Calculated properties

Task: estimate the r2SCAN result for a nearest-neighbor B_Si–La_Hf pair in hafnium silicate (space group I41/amd) (charge 0, Cs symmetry, local vibrational mode: the 2nd highest of 3) (remark: its lab check passed, but had no case like this; may lie within the host's longitudinal optical band).
Answer: isotope shift of the harmonic wavenumber (¹⁰B in place of ¹¹B at the defect's B) 27.5 cm-1

Task: estimate the r2SCAN result for a nearest-neighbor Cu_Zn–S_O pair in zinc oxide (charge +2, C1 symmetry, local vibrational mode: the 2nd highest of 3 found about its light atoms, in a phonon gap) (remark: its lab check passed, but had no case like this).
Answer: isotope shift of the harmonic wavenumber (³⁴S in place of ³²S at the defect's S) -6.0 cm-1

Task: estimate the r2SCAN result for a nearest-neighbor Be_Ga–Be_i pair in gallium nitride (charge +1, Cs symmetry, local vibrational mode: the highest of 10, shared by the defect's Be and Be).
Answer: isotope shift of the harmonic wavenumber (¹⁵N in place of ¹⁴N at an N 1.59 Å from the defect's Be) -6.1 cm-1

Task: estimate the r2SCAN result for Si on Y's site next to interstitial O in cubic Y2O3 (space group Ia-3) (charge -1, C1 symmetry, local vibrational mode: the 5th highest of 5 found about its light atoms) (remark: its lab check passed, but had no case like this; may lie within the host's longitudinal optical band).
Answer: isotope shift of the harmonic wavenumber (¹⁸O in place of ¹⁶O at the defect's O) -5.3 cm-1

Q: What does r2SCAN give for a nearest-neighbor S_As–Si_Ga pair in gallium arsenide (charge 0, C3v symmetry, local vibrational mode: the 2nd highest of 3, shared by the defect's S and Si, 2-fold degenerate)?
A: The isotope shift of the harmonic wavenumber (³⁴S in place of ³²S at the defect's S) is -3.4 cm-1 and the isotope shift of the harmonic wavenumber (³⁰Si in place of ²⁸Si at the defect's Si) is -6.2 cm-1.

Q: What does r2SCAN give for a nearest-neighbor Ga_Ge–Li_i pair in germanium (at the measured lattice, charge 0, C3v symmetry, local vibrational mode: the 2nd highest of 2, 2-fold degenerate)?
A: The isotope shift of the harmonic wavenumber (⁶Li in place of ⁷Li at the defect's Li) is 23.9 cm-1.

Task: estimate the r2SCAN result for a nearest-neighbor N_O–Ti_Zr pair in monoclinic zirconia (charge +3, at a 3-fold site of O, C1 symmetry, local vibrational mode: the only one) (remark: its lab check passed, but had no case like this).
Answer: isotope shift of the harmonic wavenumber (¹⁵N in place of ¹⁴N at the defect's N) -17.3 cm-1

Task: estimate the r2SCAN result for a nearest-neighbor Al_Mg–B_Mg pair in magnesium oxide (charge +1, Cs symmetry, local vibrational mode: the 2nd highest of 3) (remark: its lab check passed, but had no case like this).
Answer: isotope shift of the harmonic wavenumber (¹⁰B in place of ¹¹B at the defect's B) 22.0 cm-1

Task: estimate the r2SCAN result for a nearest-neighbor Al_Sc–N_O pair in cubic scandium oxide (charge +4, C1 symmetry, local vibrational mode: the 6th highest of 6 found about its light atoms) (remark: its lab check passed, but had no case like this; may lie within the host's longitudinal optical band).
Answer: isotope shift of the harmonic wavenumber (¹⁵N in place of ¹⁴N at the defect's N) -2.2 cm-1

Task: estimate the r2SCAN result for N on O's site next to Si on La's site in hexagonal La2O3 (space group P-3m1) (charge +2, at a 4-fold site of O, C1 symmetry, local vibrational mode: the 2nd highest of 5, shared by the defect's N and Si) (remark: its lab check passed, but had no case like this).
Answer: isotope shift of the harmonic wavenumber (³⁰Si in place of ²⁸Si at the defect's Si) -5.7 cm-1 and isotope shift of the harmonic wavenumber (¹⁵N in place of ¹⁴N at the defect's N) -14.5 cm-1

Task: estimate the r2SCAN result for Si on Al's site next to interstitial H in theta-Al2O3 (space group C2/m) (charge 0, C1 symmetry, local vibrational mode: the highest of 3, mainly a stretch of Si-H).
Answer: isotope shift of the harmonic wavenumber (D in place of the defect's H) -631.3 cm-1 and harmonic H/D wavenumber ratio (D in place of the defect's H) 1.397

Task: estimate the r2SCAN result for a nearest-neighbor Ti_Hf–H_i pair in hafnium oxide (space group Pca21) (charge +2, C1 symmetry, local vibrational mode: the 2nd highest of 3, a bend or wag of H across its bond to O).
Answer: isotope shift of the harmonic wavenumber (¹⁸O in place of ¹⁶O at an O 0.97 Å from the defect's H) -2.5 cm-1

Q: What does r2SCAN give for a nearest-neighbor Ti_Mo–H_i pair in molybdenite (molybdenum disulfide) (space group P63/mmc) (2H polytype, at the measured lattice, charge -1, Cs symmetry, local vibrational mode: the highest of 3, mainly a stretch of S-H) (remark: the structure may be metastable in r2SCAN)?
A: The isotope shift of the harmonic wavenumber (D in place of the defect's H) is -714.2 cm-1, the harmonic H/D wavenumber ratio (D in place of the defect's H) is 1.393 and the isotope shift of the harmonic wavenumber (³⁴S in place of ³²S at an S 1.35 Å from the defect's H) is -2.2 cm-1.

Task: estimate the r2SCAN result for a nearest-neighbor C_S–v_W pair in 2H-tungsten disulfide (space group P63/mmc) (2H polytype, at the measured lattice, charge 0, C1 symmetry, local vibrational mode: the 3rd highest of 6).
Answer: isotope shift of the harmonic wavenumber (¹³C in place of ¹²C at the defect's C) -15.2 cm-1 and isotope shift of the harmonic wavenumber (³⁴S in place of ³²S at an S 1.79 Å from the defect's C) -1.3 cm-1

Q: What does r2SCAN give for the C_i defect in zinc blende silicon carbide (3C polytype, charge 0, D2d symmetry, local vibrational mode: the highest of 2, mainly a stretch of C-C) (remark: the ground state's spin is unsure)?
A: The isotope shift of the harmonic wavenumber (¹³C in place of ¹²C at the defect's C) is -27.6 cm-1 and the isotope shift of the harmonic wavenumber (¹³C in place of ¹²C at a C 1.38 Å from the defect's C) is -27.5 cm-1.

Q: What does r2SCAN give for a nearest-neighbor Al_Ge–P_Ge pair in alpha-quartz germanium dioxide (charge 0, C1 symmetry, local vibrational mode: the highest of 12, mainly a stretch of O-P) (remark: its lab check passed, but had no case like this)?
A: The isotope shift of the harmonic wavenumber (¹⁸O in place of ¹⁶O at an O 1.50 Å from the defect's P) is -38.0 cm-1.